DFT results

Formula, Symmetry, Theory, Result
triclinic C₁₃H₁₈Cl₂FeN₄O, "P1, #1", r2SCAN+rVV10, mean Bader basin volume (N) 14.4 Å³; mean Bader basin volume (H) 5.9 Å³; mean Bader basin volume (Fe) 10.0 Å³; mean Bader basin volume (C) 9.3 Å³; mean Bader basin volume (O) 15.9 Å³; mean Bader basin volume (Cl) 33.1 Å³
Ac2ZrN2S2, I4/mmm, DFT-r2SCAN, mean Bader basin volume (Ac) 22.7 Å³; mean Bader basin volume (Zr) 10.8 Å³; mean Bader basin volume (N) 14.7 Å³; mean Bader basin volume (S) 28.8 Å³
orthorhombic Ca₃La₃Pd₄, "Amm2, #38", DFT-r2SCAN, mean Bader basin volume (Ca) 17.4 Å³; mean Bader basin volume (La) 26.0 Å³; mean Bader basin volume (Pd) 33.1 Å³
NiPd6Zn2, P42/mnm, DFT-r2SCAN, mean Bader basin volume (Ni) 10.7 Å³; mean Bader basin volume (Pd) 15.8 Å³; mean Bader basin volume (Zn) 10.9 Å³
Mn4As3, C2/m, DFT-r2SCAN, mean Bader basin volume (Mn) 12.4 Å³; mean Bader basin volume (As) 23.5 Å³
monoclinic Ba₂LaAg₅S₆, "C2/m, #12", DFT-r2SCAN, mean Bader basin volume (Ag) 20.3 Å³; mean Bader basin volume (Ba) 26.4 Å³; mean Bader basin volume (La) 20.8 Å³; mean Bader basin volume (S) 26.8 Å³
triclinic KBiGe₂Cl₈, "P1̄, #2", r2SCAN+rVV10, mean Bader basin volume (K) 21.4 Å³; mean Bader basin volume (Bi) 20.6 Å³; mean Bader basin volume (Ge) 19.9 Å³; mean Bader basin volume (Cl) 32.6 Å³
rhombohedral Na₆Ca₃P₄S₁₆, "R3m, #160", DFT-r2SCAN, mean Bader basin volume (Na) 9.7 Å³; mean Bader basin volume (Ca) 14.3 Å³; mean Bader basin volume (P) 10.3 Å³; mean Bader basin volume (S) 31.0 Å³
cubic TiW₂Cr, "F4̄3m, #216", DFT-r2SCAN, mean Bader basin volume (Ti) 9.7 Å³; mean Bader basin volume (W) 19.0 Å³; mean Bader basin volume (Cr) 12.4 Å³
MnGaRhO6, P42nm, r2SCAN+U, mean Bader basin volume (Mn) 6.7 Å³; mean Bader basin volume (Ga) 6.7 Å³; mean Bader basin volume (Rh) 10.2 Å³; mean Bader basin volume (O) 10.9 Å³
LaY3Cu4, P4/mmm, DFT-r2SCAN, mean Bader basin volume (La) 23.3 Å³; mean Bader basin volume (Y) 17.0 Å³; mean Bader basin volume (Cu) 24.7 Å³
La2Mg12In7, P-3, DFT-r2SCAN, mean Bader basin volume (La) 27.2 Å³; mean Bader basin volume (Mg) 9.1 Å³; mean Bader basin volume (In) 52.1 Å³
YIr5Si2, Immm, DFT-r2SCAN, mean Bader basin volume (Y) 14.2 Å³; mean Bader basin volume (Ir) 19.2 Å³; mean Bader basin volume (Si) 8.0 Å³
tetragonal Pt₉CuSn₂, "P4/mmm, #123", DFT-r2SCAN, mean Bader basin volume (Pt) 16.8 Å³; mean Bader basin volume (Cu) 10.1 Å³; mean Bader basin volume (Sn) 13.3 Å³
cubic TiV₂O₄, "Fd3̄m, #227", r2SCAN+U, mean Bader basin volume (Ti) 8.4 Å³; mean Bader basin volume (V) 9.3 Å³; mean Bader basin volume (O) 12.6 Å³
tetragonal HgGaAlS₄, "I4̄, #82", DFT-r2SCAN, mean Bader basin volume (Hg) 24.1 Å³; mean Bader basin volume (Ga) 12.5 Å³; mean Bader basin volume (Al) 5.2 Å³; mean Bader basin volume (S) 29.4 Å³
rhombohedral CsNa₂SbCl₆, "R3, #146", r2SCAN+rVV10, mean Bader basin volume (Cs) 38.6 Å³; mean Bader basin volume (Na) 9.1 Å³; mean Bader basin volume (Sb) 20.1 Å³; mean Bader basin volume (Cl) 34.7 Å³
tetragonal Y₅Fe₂Au, "I4/mcm, #140", DFT-r2SCAN, mean Bader basin volume (Y) 19.4 Å³; mean Bader basin volume (Fe) 29.1 Å³; mean Bader basin volume (Au) 42.8 Å³
Ba6AuAs2P, P21/c, r2SCAN+rVV10, mean Bader basin volume (Ba) 33.7 Å³; mean Bader basin volume (Au) 52.3 Å³; mean Bader basin volume (As) 50.5 Å³; mean Bader basin volume (P) 43.4 Å³
monoclinic Sc₆Sn₂BiTe₃, "C2/m, #12", r2SCAN+rVV10, mean Bader basin volume (Sc) 12.6 Å³; mean Bader basin volume (Sn) 38.3 Å³; mean Bader basin volume (Bi) 39.3 Å³; mean Bader basin volume (Te) 38.8 Å³
Y3Ni2Rh4, P-1, DFT-r2SCAN, mean Bader basin volume (Y) 14.5 Å³; mean Bader basin volume (Ni) 14.6 Å³; mean Bader basin volume (Rh) 19.5 Å³
triclinic RbMnRu₂O₈, "P1̄, #2", DFT-r2SCAN, mean Bader basin volume (Rb) 25.9 Å³; mean Bader basin volume (Mn) 7.5 Å³; mean Bader basin volume (Ru) 12.8 Å³; mean Bader basin volume (O) 15.8 Å³
triclinic C₁₀H₂₀CuN₂O₄, "P1, #1", r2SCAN+rVV10, mean Bader basin volume (N) 11.7 Å³; mean Bader basin volume (H) 5.8 Å³; mean Bader basin volume (Cu) 10.4 Å³; mean Bader basin volume (C) 7.5 Å³; mean Bader basin volume (O) 14.7 Å³
hexagonal Ba₄RhCu₂Zn, "P6̄m2, #187", r2SCAN+rVV10, mean Bader basin volume (Ba) 46.5 Å³; mean Bader basin volume (Rh) 28.6 Å³; mean Bader basin volume (Cu) 22.4 Å³; mean Bader basin volume (Zn) 25.4 Å³